DFT results

When h-magnesium oxide (under biaxial strain of -0.8% in the (11-20) plane) is calculated with PET-OMat-S (machine-learned potential), the elastic strain energy is 0.823 meV atom⁻¹ and the average in-plane stress (tensile positive) is -1.452 GPa.
We ran SevenNet-0 (machine-learned potential) on ZrMo<sub>3</sub>N<sub>4</sub> [P-3m1] (under +1.12% shear between [1-100] and [0001]) and found that its elastic strain energy is 0.440 meV atom⁻¹ and its tangential stress is 1.181 GPa.
We ran PET-OMat-S (machine-learned potential) on an isolated sheet of Mn<sub>2</sub>VSbTe<sub>5</sub> (biaxial in-plane strain ε = +1%) and found that its elastic strain energy is 1.056 meV atom⁻¹ and its average in-plane stress (tensile positive) is 1.055 N/m.
When skutterudite LaRu<sub>4</sub>P<sub>12</sub> (-2.4% equibiaxial strain in (111), other strain components zero) is calculated with PET-OMAD-S (machine-learned potential), the elastic strain energy is 22.42 meV atom⁻¹ and the average in-plane stress (tensile positive) is -10.38 GPa.